{"compound": "Nb4Pt3P8", "space_group": "P-4m2, no. 115", "system": "on the lattice of Nb4Ni3P8", "method": "PBE", "⟨dNN⟩ [Å]": 2.460, "average Pt-site bond length (first coordination sphere) [Å]": 2.453}
{"compound": "LaH2F", "space_group": "P6/mmm, no. 191", "system": "+1.6% uniaxial strain along [11-20]", "method": "PBEsol", "unit cell dimension c [Å]": 4.608, "mass density [g/cm^3]": 3.842, "⟨dNN⟩ [Å]": 2.330, "shortest bond length from La to its first coordination sphere [Å]": 2.304, "longest La–neighbour distance in the first coordination sphere [Å]": 2.409, "mean strain normal to the load axis [%]": -0.244}
{"compound": "GaInN2", "space_group": "P3m1, no. 156", "method": "LDA", "cell volume per atom [Å³/atom]": 13.1}
{"compound": "Zn2SnSiO6", "space_group": "R3, no. 146", "method": "MACE-MPA-0+D3(BJ) (machine-learned potential)", "cell volume per atom [Å³/atom]": 10.4}